Task: estimate the derived from HSE06, and from the study of self-trapping (r2SCAN, with the carrier's self-interaction removed), with any spin-orbit correction result for monoclinic BiKO2 (C2/c).
Answer: theoretical band gap (including any spin-orbit correction) minus the self-trapped hole level depth 1.99 eV

Task: estimate the HSE result for Zr3N2 (R-3c).
Answer: theoretical VBM–CBM gap 0.00 eV

Q: What does r2SCAN+rVV10 give for Mg2Sn2As3P (C2)?
A: The compression modulus is 57 GPa.

Q: What does HSE give for triclinic dipotassium tetraborate (P-1)?
A: The theoretical VBM–CBM gap is 6.64 eV.

Task: estimate the HSE06+D3 result for trigonal MgN2Zn2 (P-3m1).
Answer: theoretical lowest direct bandgap 1.68 eV, density 5.79 g/cm^3 and formation energy with respect to competing phases 28 meV per atom

Task: estimate the r2SCAN+U result for trigonal Ba5O14V5 (P-3m1).
Answer: V/N 14.6 Å3/atom

Task: estimate the r2SCAN+rVV10 result for monoclinic Hg2Tl7 (C2/m).
Answer: formation enthalpy 0.00 eV/atom

Q: What does GGA-PBEsol give for a neutral O vacancy in orthorhombic Ba5Nb5O17 (Immm) (under oxygen-rich conditions)?
A: The ΔEf is 4.48 eV.

Q: What does r2SCANh give for triclinic Ge7O32Sr16V (P1) (remark: the magnetic order is undecided)?
A: The maximum local moment m_max is 0.69 Bohr magnetons and the magnetic polarization J is 0.01 T.

Task: estimate the r2SCAN+U result for tetragonal Fe5Mo5NaO30Sr9 (I-4).
Answer: shear modulus μ 62 GPa and Young's modulus (Y) 161 GPa

Task: estimate the an optimally tuned hybrid with spin-orbit coupling result for monoclinic mercurous perrhenate (P21/c).
Answer: theoretical VBM–CBM gap 4.70 eV

Q: What does r2SCAN+rVV10 give for trigonal HfSTe (P3m1)?
A: The shear modulus μ is 22 GPa and the Young's modulus (Y) is 54 GPa.

Q: What does r²SCAN give for orthorhombic FeRe2Si (001) (Imm2)?
A: The r2SCAN molecular adsorption energy of NH3 is -1.10 eV.

Task: estimate the r²SCAN result for monoclinic Ag5Au4Zn2 (C2/m).
Answer: formation enthalpy -0.10 eV/atom

Task: estimate the r2SCAN+rVV10, from the elastic constants result for tetragonal GaHgInS4 (I-4).
Answer: polycrystalline longitudinal sound velocity 3.55 km s⁻¹, polycrystalline shear wave velocity vs 1.87 km s⁻¹ and Debye temperature θD calculated from elastic constants 212 K

Task: estimate the r²SCAN result for tetragonal InNaTe2 (102) (I-42d) (remark: perhaps lowered by a distortion).
Answer: specific surface energy 0.30 J/m2

Task: estimate the HSE06 (on a learned potential's structures, which DFT didn't relax again where its forces were small, with any size correction from that potential's own relaxations, and in HSE06's lattice) result for zircon-type BNbO4 (remark: here with no correction for the supercell's size).
Answer: O vacancy migration barrier for 3D diffusion (HSE06) 1.96 eV

Task: estimate the r2SCAN+rVV10 result for ZrTeS (P3m1).
Answer: net magnetic moment μ 0.00 Bohr magnetons per atom

Q: What does the study of a defect (r2SCAN+rVV10, against HSE06's band edges) give for the S interstitial in tetragonal ordered InAs0.5P0.5 (P-4m2)?
A: The defect formation energy at mid-gap under the most favorable growth conditions is 1.96 eV and the energy to form the interstitial from its elemental reservoir at a mid-gap Fermi level is 1.15 eV.

Task: estimate the r2SCAN+rVV10 result for orthorhombic CuF6Sr2 (Cmce).
Answer: density 4.43 g/cm^3, formation energy with respect to competing phases 3 meV per atom and cohesive energy 4.96 eV/atom
As measured, CuF6Sr2 (P-4b2) has a density of 4.29 g/cm³ (powder, direct density measurement).

Q: What does HSE give for orthorhombic AlO6Ta2 (Cmmm)?
A: The theoretical lowest direct bandgap is 1.17 eV.

Task: estimate the r2SCANh result for triclinic B2H3O14SbZn8 (P1) (ISPIN = 1).
Answer: V/N 12.2 Å3/atom

Q: What does r2SCANh give for cubic AsRhSe (P213)?
A: The formation enthalpy is -0.75 eV/atom.

Task: estimate the r²SCAN result for orthorhombic plutonium monosilicide (Pnma).
Answer: shear modulus μ 55 GPa and Young's modulus (Y) 133 GPa

Task: estimate the the study of a defect (r2SCAN, against HSE06's band edges) result for interstitial Mg in InGa2AlO6 (C2/c).
Answer: defect formation energy at mid-gap under the most favorable growth conditions 1.14 eV and energy to form the interstitial from its elemental reservoir at a mid-gap Fermi level -2.17 eV

Q: What does r²SCAN give for tetragonal CrPt8 (I4/mmm)?
A: The net magnetic moment μ is 0.25 Bohr magnetons per atom.

Task: estimate the r²SCAN result for monoclinic Al2GaN3 (Cm).
Answer: position of the hole polaron level relative to the valence band edge 0.67 eV and hole self-trapping energy 0.01 eV

Q: What does r2SCAN+rVV10 give for a neutral Se vacancy in trigonal Ge2Sb2Se5 (P-3m1) (under selenium-rich conditions)?
A: The ΔEf is 1.62 eV.

Task: estimate the r²SCAN result for cubic CuGa2Ir (Fm-3m).
Answer: density 12.01 g/cm^3, formation energy with respect to competing phases 166 meV per atom, cohesive energy 4.39 eV/atom and N(EF) 0.37 per eV per atom

Q: What does RPBE give for the (0001) surface of Pt3Se4 (R-3m)?
A: The DFT (RPBE) adsorption energy for O* is 2.10 eV, the DFT-RPBE CO adsorption energy is -0.01 eV and the energy of adsorption of O minus that of CO using the Hammer–Hansen–Nørskov revised PBE (RPBE) functional is 2.12 eV.

Task: estimate the r2SCAN+rVV10 result for VI2Br (C2/m) (remark: the magnetic order is undecided).
Answer: maximum local moment m_max 1.91 Bohr magnetons, magnetic polarization J 0.18 T and lowest energy among non-FM spin configurations, referenced to FM 0.0 meV per magnetic atom

Q: What does r²SCAN give for the (101) surface of ErB2C2 (P4/mbm)?
A: The specific surface energy is 1.97 J/m2.